Task: estimate the r2SCAN ΔSCF on r2SCAN+rVV10 geometries result for a surface O atom (bonded to Si, and to Sb of the adsorbate; 0.3 Å below the adsorbate-free surface's top heavy atom) beside the adsorbed product of the step O-Sb(NMe2)2* + H → O-Sb(NMe2)* + HNMe2 (earlier: Sb(NMe2)3 binds at O-H and loses NMe2 as HNMe2) on α-cristobalite SiO2(101) with 4.9 single silanols per nm² (coverage 0.61 per nm²) (remark: its lab check passed, but had no case like this; the product may have lower forms; less sure, as electrons probably drifted into a level that the hole pulls down).
Answer: core-level O 1s binding energy (from the vacuum level of the adsorbate-free surface, calibrated to one measured line) 536.76 eV, core-level O 1s binding-energy shift (relative to the substrate's own line) -1.21 eV and final-state (screening) part of the O 1s shift (relative to the substrate's own line) -0.78 eV

Task: estimate the PBEsol ΔSCF on r2SCAN+rVV10 geometries result for an O atom (bonded to H and C; donating an H bond to O) of intact adsorbed hexafluoroacetylacetone (enol) on amorphous Si2N2O terminated with 1.7 NH2, 3.4 OH and 3.4 NH per nm² (coverage = 0.85/nm2) (remark: its lab check passed, but had no case like this; one small patch, and a learned potential made the glass; the surface is metastable, as it has a lower form; at best metastable, as a reacted form is lower).
Answer: core-level O 1s binding energy (from the vacuum level of the adsorbate-free surface, calibrated to one measured line) 537.69 eV and core-level O 1s binding-energy shift (relative to the substrate's own line) 1.34 eV